Calculated properties

Within PBEsol on HSE06 geometries, an N dangling bond (backed by three Al) with S in place of the N (charge 0; 0.7 Å into the Al0.25Ga0.75N from the interface at the N face (000-1) of Al0.25Ga0.75N; nearest its centre are S at 0.0 Å, Al at 2.2 Å and Al at 2.2 Å) in a stack of Al2O3/Al0.25Ga0.75N(0001) stack (remark: atoms' shifts narrowly missed their lab check; one small model of the interface; the glass has partly ordered) is found to have a defect-induced ΔEB(Al 2p) (initial state, averaged over 3 atoms 2.2 Å from the defect center) of 0.08 eV, a defect-induced O 1s BE shift in the initial-state approximation (one atom, 2.9 Å from the defect center) of -0.20 eV, a defect-induced O 1s BE shift in the initial-state approximation (one atom, 3.0 Å from the defect center) of -0.16 eV, a defect-induced ΔEB(N 1s) (initial state, averaged over 6 atoms 3.2 Å from the defect center) of -0.01 eV, a defect-induced O 1s BE shift in the initial-state approximation (one atom, 3.3 Å from the defect center) of -0.09 eV and a defect-induced ΔEB(N 1s) (initial state, averaged over 3 atoms 3.4 Å from the defect center) of 0.12 eV.
Within PBEsol on HSE06 geometries, a Ga dangling bond (backed by three As) with added F (charge 0; 0.6 Å into the In0.5Ga0.5As from the interface; nearest its centre are F at 1.0 Å, Ga at 1.0 Å and As at 2.5 Å) in a stack of Al2O3/In0.5Ga0.5As(110) stack (remark: atoms' shifts narrowly missed their lab check; one small model of the interface; the alloy is an ordered stand-in) is found to have a defect-induced Al 2p BE shift in the initial-state approximation (one atom, 3.6 Å from the defect center) of 0.07 eV, a defect-induced Al 2p BE shift in the initial-state approximation (one atom, 3.7 Å from the defect center) of -0.16 eV, a defect-induced In 3d BE shift in the initial-state approximation (one atom, 4.4 Å from the defect center) of -0.04 eV, a defect-induced Ga 2p BE shift in the initial-state approximation (one atom, 4.5 Å from the defect center) of 0.08 eV, a defect-induced O 1s BE shift in the initial-state approximation (one atom, 4.6 Å from the defect center) of -0.28 eV and a defect-induced In 3d BE shift in the initial-state approximation (one atom, 4.7 Å from the defect center) of 0.07 eV.
Within PBEsol on HSE06 geometries, an O vacancy (charge 0; 6.7 Å into the amorphous Al2O3 from the interface; nearest its centre are Al at 1.6 Å, Al at 1.6 Å and O at 2.4 Å) in a stack of Al2O3 on Si(001) (remark: atoms' shifts narrowly missed their lab check; one small model of the interface; includes a wider rearrangement of the stack) is found to have an initial-state Al 2p core-level shift (CLS) in binding energy due to the defect for a single atom at 1.6 Å from its centre (lower in value of 2 inequivalent sites there) of -0.68 eV, a defect-induced Al 2p core-level binding energy shift (initial-state approximation, single atom at 1.6 Å from the defect centre, higher-valued of 2 groups there) of -0.31 eV, a defect-induced O 1s BE shift in the initial-state approximation (one atom, 2.4 Å from the defect center) of 0.08 eV, a defect-induced O 1s BE shift in the initial-state approximation (one atom, 2.5 Å from the defect center) of 0.46 eV, an initial-state O 1s core-level shift (CLS) in binding energy due to the defect for a single atom at 2.7 Å from its centre (lower in value of 2 inequivalent sites there) of -0.01 eV and a defect-induced O 1s core-level binding energy shift (initial-state approximation, single atom at 2.7 Å from the defect centre, higher-valued of 2 groups there) of 0.72 eV.
Within PBEsol on HSE06 geometries, an O vacancy (charge 0; 1.9 Å into the amorphous Al2O3 from the interface; nearest its centre are Ga at 1.8 Å, Al at 2.0 Å and Al at 2.3 Å) in a stack of amorphous InGa3Zn2O8 capped with amorphous Al2O3 (remark: atoms' shifts narrowly missed their lab check; one small model of the interface) is found to have a defect-induced Al 2p BE shift in the initial-state approximation (one atom, 3.1 Å from the defect center) of 0.31 eV, an initial-state O 1s core-level shift (CLS) in binding energy due to the defect for a single atom at 3.4 Å from its centre (lower in value of 2 inequivalent sites there) of 0.09 eV and a defect-induced O 1s core-level binding energy shift (initial-state approximation, single atom at 3.4 Å from the defect centre, higher-valued of 2 groups there) of 0.44 eV.